- α-Al2O3 (R-3c), P on Al's site, charge -1, spin 1/2, about C3 symmetry: r2SCAN on HSE06 geometries total spin population on the Al atoms 0.02 electrons, total spin population on the O atoms 0.32 electrons, total spin population on the P atoms 0.67 electrons